Q: What does PBEsol give for the neutral arsenic vacancy (site 1 of 3) in Ga<sub>3</sub>NAs<sub>2</sub> in Pmm2 (24-atom host supercell, chemical potentials taken from the elemental phases)?
A: The defect formation energy is 2.10 eV.

Q: What does r2SCAN give for a neutral copper-on-titanium antisite (next to 4 Al and 8 Ti) in AlCuTi<sub>4</sub> in P4/mmm (24-atom host supercell, chemical potentials taken from the elemental phases)?
A: The defect formation energy is 0.54 eV.

Q: What does PET-OMAD-S (machine-learned potential) give for the neutral silicon vacancy (site 3 of 6) in Sn<sub>2</sub>Si<sub>6</sub>C<sub>7</sub>Ge in Cm (32-atom host supercell, chemical potentials taken from the elemental phases) (remark: doubtful: the cell, or its vacuum, may be too small for this result)?
A: The defect formation energy is 4.37 eV.

Task: estimate the HSE06 result for the neutral carbon vacancy (next to 4 Si) in Ti<sub>2</sub>Si<sub>3</sub>C<sub>5</sub> in Imm2 (50-atom host supercell, chemical potentials taken from the elemental phases) (remark: doubtful: it includes the strain energy of another functional's geometry).
Answer: defect formation energy 2.80 eV

Task: estimate the r2SCAN result for the neutral oxygen self-interstitial in NbTa<sub>2</sub>SbO<sub>10</sub> in Cm (28-atom host supercell, chemical potentials taken from the elemental phases) (remark: doubtful: it includes the strain energy of another functional's geometry).
Answer: defect formation energy 0.63 eV

Task: estimate the HSE06 result for a neutral gold-on-zinc antisite (site 1 of 3) in Zn<sub>4</sub>Au<sub>3</sub>Ba<sub>2</sub>Ge in P-4m2 (30-atom host supercell, chemical potentials taken from the elemental phases) (remark: doubtful: it includes the strain energy of another functional's geometry).
Answer: defect formation energy -0.04 eV

Q: What does r2SCAN give for neutral argon in an interstitial position in IrNi<sub>2</sub>MgO<sub>6</sub> in R3 (40-atom host supercell, chemical potentials taken from the elemental phases) (remark: doubtful)?
A: The defect formation energy is 7.86 eV.

Q: What does HSE06 give for a neutral Ge-on-Si antisite in Ge9Si in I-4 (40-atom cell, Si-rich) (remark: doubtful: it includes the strain energy of another functional's geometry)?
A: The defect formation energy is -0.03 eV.

Q: What does MACE-MPA-0 (machine-learned potential) give for a neutral Pd-on-Y antisite (8-fold site) in Y3Ir2Pd in Cmmm (24-atom cell, from the pure elements)?
A: The defect formation energy is 1.74 eV.

Q: What does LDA give for neutral carbon in an interstitial position in SnYMg<sub>14</sub> in Amm2 (32-atom host supercell, chemical potentials taken from the elemental phases) (remark: doubtful: it includes the strain energy of another functional's geometry)?
A: The defect formation energy is 1.13 eV.

Q: What does PBEsol give for the neutral sulfur vacancy (site 2 of 6) in Zn<sub>7</sub>S<sub>6</sub>Se in R3m (42-atom host supercell, chemical potentials taken from the elemental phases)?
A: The defect formation energy is 3.75 eV.

Q: What does r2SCAN-L give for a neutral aluminum-on-gallium antisite (site 3 of 4) in Al<sub>4</sub>Ga<sub>4</sub>P<sub>7</sub>As in R3m (48-atom host supercell, chemical potentials taken from the elemental phases) (remark: doubtful: it includes the strain energy of another functional's geometry)?
A: The defect formation energy is -0.49 eV.

Q: What does BEEF-vdW give for the neutral gold vacancy (site 2 of 5) in Au<sub>14</sub>MnMg in P4/mmm (32-atom host supercell, chemical potentials taken from the elemental phases) (remark: doubtful: it includes the strain energy of another functional's geometry)?
A: The defect formation energy is 0.09 eV.

Task: estimate the r2SCAN+rVV10 result for the neutral cesium vacancy (site 1 of 2) in cesium nickel trifluoride in R3m (30-atom host supercell, chemical potentials taken from the elemental phases) (remark: doubtful: it includes the strain energy of another functional's geometry).
Answer: defect formation energy 6.05 eV

Task: estimate the HSE06 result for the neutral zinc vacancy (14-fold site) in Zn<sub>3</sub>AgRh<sub>2</sub> in Cmmm (24-atom host supercell, chemical potentials taken from the elemental phases) (remark: doubtful: it includes the strain energy of another functional's geometry).
Answer: defect formation energy 2.63 eV

Q: What does HSE06 give for the neutral indium vacancy (next to 2 As and 2 Sb) in In<sub>2</sub>B<sub>2</sub>As<sub>3</sub>Sb in Cm (48-atom host supercell, chemical potentials taken from the elemental phases) (remark: doubtful: it includes the strain energy of another functional's geometry)?
A: The defect formation energy is -0.52 eV.

Task: estimate the r2SCAN result for the neutral bromine vacancy (site 1 of 2) in cesium tribromocuprate(II) in I4/mmm (30-atom host supercell, chemical potentials taken from the elemental phases).
Answer: defect formation energy 1.41 eV

Q: What does BEEF-vdW give for a neutral copper-on-silver antisite in InCuAgAu in P3m1 (36-atom host supercell, chemical potentials taken from the elemental phases) (remark: doubtful: it includes the strain energy of another functional's geometry)?
A: The defect formation energy is 0.13 eV.

Task: estimate the PBEsol result for neutral oxygen in an interstitial position in AlTa<sub>2</sub>ZrC<sub>2</sub> in P6<sub>3</sub>/mmc (48-atom host supercell, chemical potentials taken from the elemental phases).
Answer: defect formation energy -3.67 eV

Q: What does MACE-MPA-0 (machine-learned potential) give for a neutral titanium-on-tellurium antisite (site 4 of 5) in Ti<sub>4</sub>HfTe<sub>10</sub> in P-3m1 (45-atom host supercell, chemical potentials taken from the elemental phases) (remark: doubtful: it includes the strain energy of another functional's geometry)?
A: The defect formation energy is 2.87 eV.

Q: What does HSE06 give for neutral lithium in an interstitial position in GaIn<sub>2</sub>N<sub>3</sub> in Cc (36-atom host supercell, chemical potentials taken from the elemental phases) (remark: doubtful: it includes the strain energy of another functional's geometry)?
A: The defect formation energy is 1.00 eV.

Task: estimate the r2SCAN result for the neutral molybdenum vacancy (site 4 of 4) in Mo<sub>7</sub>Ta in P4/mmm (32-atom simulation cell, Ta-rich chemical potentials).
Answer: defect formation energy 3.34 eV

Task: estimate the PBEsol result for a neutral Al vacancy in Mn2FeAl in F-43m (32-atom cell, from the pure elements) (remark: doubtful).
Answer: defect formation energy 2.97 eV

Task: estimate the r2SCAN result for a neutral Ru vacancy (14-fold site) in Hf5Ru6Sn in Immm (24-atom cell, from the pure elements).
Answer: defect formation energy 2.17 eV

Q: What does r2SCAN+D3(BJ) give for a neutral Te vacancy (site 1 of 4) in HfZr2VTe8 in P2/m (24-atom cell, from the pure elements)?
A: The defect formation energy is 1.70 eV.

Q: What does LDA give for the neutral iridium self-interstitial in IrSc<sub>6</sub>O<sub>12</sub> in R-3 (38-atom host supercell, chemical potentials taken from the elemental phases) (remark: doubtful: it includes the strain energy of another functional's geometry)?
A: The defect formation energy is 1.23 eV.

Task: estimate the PET-MAD-S 1.6 (machine-learned potential) result for the neutral nitrogen vacancy (site 1 of 2) in Sc<sub>2</sub>N in R-3m (24-atom simulation cell, N-rich chemical potentials).
Answer: defect formation energy 4.87 eV

Task: estimate the MACE-MPA-0 (machine-learned potential) result for the neutral iridium vacancy (next to 6 La and 1 Rh) in RhIr<sub>2</sub>RuLa<sub>6</sub> in R3 (30-atom host supercell, chemical potentials taken from the elemental phases).
Answer: defect formation energy 1.41 eV

Q: What does PBEsol give for the neutral gold self-interstitial in AlZn<sub>4</sub>Au<sub>3</sub>Sr<sub>2</sub> in P-4m2 (30-atom host supercell, chemical potentials taken from the elemental phases) (remark: doubtful: it relaxed to a cell whose proportions differ from the given one's by over 8%)?
A: The defect formation energy is 0.60 eV.

Task: estimate the HSE06 result for a neutral N vacancy (site 2 of 4) in V3Mo5N8 in P2/m (32-atom cell, from the pure elements) (remark: doubtful: it includes the strain energy of another functional's geometry).
Answer: defect formation energy 2.22 eV

Task: estimate the r2SCAN result for the neutral cesium vacancy in CdAuCsSe<sub>2</sub> in C2/m (30-atom host supercell, chemical potentials taken from the elemental phases).
Answer: defect formation energy 3.58 eV

Task: estimate the r2SCAN+SOC result for the neutral niobium vacancy in Pd<sub>5</sub>Nb<sub>4</sub> in I4/mmm (27-atom simulation cell, Nb-rich chemical potentials).
Answer: defect formation energy 2.11 eV